First-principles data

According to r²SCAN, Mg₂CdO₃ (P3̄m1) has a clamped-ion permittivity ε∞ computed with the r2SCAN functional of 3.76.
According to r²SCAN, Na2ZnGeO4 (Pc) has a clamped-ion permittivity ε∞ computed with the r2SCAN functional of 2.88.